Computed values

Crystal & Symmetry & Theory & Remark & Enthalpy of formation [eV/atom] \\
\hline
trigonal LaSnSbSe6 & P312 & GGA-PBEsol & - & -0.54 \\
rhombohedral ordered CaTe0.25Se0.75 & R-3m & r2SCAN meta-GGA & - & -2.21 \\
trigonal SrMg2S3 & P-3m1 & optB88-vdW & - & -2.03 \\
monoclinic ordered Al0.25In0.75Te2 & Cm & r²SCAN+D3(BJ)+SOC & doubtful: it includes the strain energy of another functional's geometry & -0.28 \\
NaKF2 & R-3m & rSCAN & doubtful: it includes the strain energy of another functional's geometry & -2.89 \\
orthorhombic TaNiGe & Pnma & GGA-PBEsol & - & -0.50 \\
tetragonal InNbO4 & I-4m2 & RPA@r²SCAN & - & -2.33 \\
tetragonal Ta2WV & P4/mmm & optB88-vdW & - & -0.03 \\
monoclinic La3Pt6CuAu2 & C2/m & HSE06 hybrid DFT & - & -0.80 \\
monoclinic Sr6S5Se & C2/m & PET-OMAD-S (machine-learned potential) & - & -2.18 \\
NaLiBe2As2 & P-3m1 & MACE-MPA-0 (machine-learned potential) & - & -0.43 \\
orthorhombic Ru5Ga & Cmmm & MACE-MPA-0 (machine-learned potential) & - & 0.03 \\
tetragonal Cs2MnCl5Br & I4mm & optB88-vdW & doubtful: it includes the strain energy of another functional's geometry & -1.70 \\
tetragonal ordered Mg0.25Zn0.75Te & P-4m2 & GGA-PBEsol & - & -0.49 \\
KRb2P & Fm-3m & GGA-PBEsol & - & -0.11 \\
tetragonal ordered Mg0.75Zn0.25O & P4/mmm & HSE06 hybrid DFT & doubtful: it includes the strain energy of another functional's geometry & -2.50 \\
Mo3S4Se2 & Cm & optB88-vdW & doubtful: it includes the strain energy of another functional's geometry & -0.73 \\
tetragonal ScHfZn4 & P4/mmm & r2SCAN meta-GGA & - & -0.22 \\
orthorhombic K2CdFCl3 & Immm & r2SCAN meta-GGA & - & -2.11 \\
hexagonal Cr2GaB & P6_3/mmc & RPA@r²SCAN & - & -0.12 \\
monoclinic Ag2ZnIn2Se4S & Cm & PET-OMat-S (machine-learned potential) & - & -0.48 \\
SrPtSb2 & Cmmm & optB88-vdW & - & -0.76 \\
tetragonal Ag2MgGeTe4 & I-4 & HSE06 hybrid DFT & - & -0.38 \\
monoclinic Tl2HfBr6 & C2/m & DFT-LDA & doubtful: it includes the strain energy of another functional's geometry & -1.54 \\